Computed values

AM05 predicts that TiAu2 in I4/mmm (-1.5% biaxial strain in the (110) plane) (remark: doubtful: the smearing may have much effect on the result) has a net magnetic moment μ of 0.0 μ_B/atom.

MS-B86bl predicts that rhombohedral LaFeO3 in R-3c has a net magnetic moment μ of 0.9 μ_B/atom. When LaFeO3 (orthorhombic perovskite, Pnma) is measured, the saturation moment per atom is 0.0088 μB (single crystal, in a saturating field, weak ferromagnetic moment of canted antiferromagnet).

r²SCAN+SOC predicts that VO (vanadium monoxide) in #216 (remark: not the ground state) has a net magnetic moment μ of 1.2 μ_B/atom.

rMS-RPBEl predicts that Ta3VMn4Co8 in #221 (+1.5% biaxial strain in the (111) plane) has a net magnetic moment μ of 1.5 μ_B/atom.

SOGGA11 gives K2MnF5 (potassium pentafluoromanganate(III)) in #123 (remark: not the ground state) a net magnetic moment μ of 0.5 μ_B/atom.

rVV10 gives VPt2Se5Te in #156 a net magnetic moment μ of 0.1 μ_B/atom.

DFT-LDA predicts that UCoP2 in P4/nmm has a net magnetic moment μ of 0.1 μ_B/atom.

HSE06 hybrid DFT gives Sr3MnBi2O9 in #164 a net magnetic moment μ of 0.2 μ_B/atom.